Calculated properties

At the r²SCAN with HSE06 band edges level, Cd on Si's site in diamond cubic Si (Fd-3m) (remark: further charges may be stable) shows an unpaired-electron count n_unp at a net charge of -1 of 1 and an unpaired-electron count n_unp at a net charge of -2 of 0.00. According to r²SCAN+rVV10 with HSE06 band edges, the point defect Liᵢ in fibrous red P (P1̄, triclinic) has an unpaired-electron count n_unp at a net charge of +1 of 0.00 and an unpaired-electron count n_unp at a net charge of 0 of 1. According to r²SCAN with HSE06 band edges, antisite vanadium on the Zn sublattice in AgZnVO₄ (silver zinc vanadium oxide) (I4̄, tetragonal) (remark: further charges may be stable) has an unpaired-electron count n_unp at a net charge of +3 of 0.00, an unpaired-electron count n_unp at a net charge of +2 of 1, an unpaired-electron count n_unp at a net charge of +1 of 2 and an unpaired-electron count n_unp at a net charge of 0 of 3. At the r²SCAN with HSE06 band edges level, the point defect Vac_Te in Li₈N₂Te (I4₁md, tetragonal) shows an unpaired-electron count n_unp at a net charge of +2 of 0.00, an unpaired-electron count n_unp at a net charge of +1 of 1, an unpaired-electron count n_unp at a net charge of 0 of 0.00, an unpaired-electron count n_unp at a net charge of -1 of 1 and an unpaired-electron count n_unp at a net charge of -2 of 0.00. At the r²SCAN with HSE06 band edges level, the point defect Se_Zn in ordered ZnSe₀.₈S₀.₂ (R3m, rhombohedral) (site 3a: 0 0 0.6) shows an unpaired-electron count n_unp at a net charge of +2 of 0.00, an unpaired-electron count n_unp at a net charge of +1 of 1, an unpaired-electron count n_unp at a net charge of 0 of 0.00 and an unpaired-electron count n_unp at a net charge of -2 of 0.00. According to r²SCAN with HSE06 band edges, Hg on Al's site in AgHg2AlS4 (I-42m) has an unpaired-electron count n_unp at a net charge of +1 of 0.00, an unpaired-electron count n_unp at a net charge of 0 of 1 and an unpaired-electron count n_unp at a net charge of -1 of 0.00. According to r²SCAN+rVV10 with HSE06 band edges, the point defect Vac_Ba in rock-salt BaS (remark: further charges may be stable) has an unpaired-electron count n_unp at a net charge of +4 of 0.00, an unpaired-electron count n_unp at a net charge of +2 of 0.00, an unpaired-electron count n_unp at a net charge of -1 of 1 and an unpaired-electron count n_unp at a net charge of -2 of 0.00. According to r²SCAN+rVV10 with HSE06 band edges, the point defect F_S in MgAl₂S₄ (magnesium aluminum sulfide) (R3̄m, rhombohedral) (Wyckoff position 6c at (0, 0, 0.3)) has an unpaired-electron count n_unp at a net charge of +1 of 0.00, an unpaired-electron count n_unp at a net charge of 0 of 1 and an unpaired-electron count n_unp at a net charge of -1 of 0.00.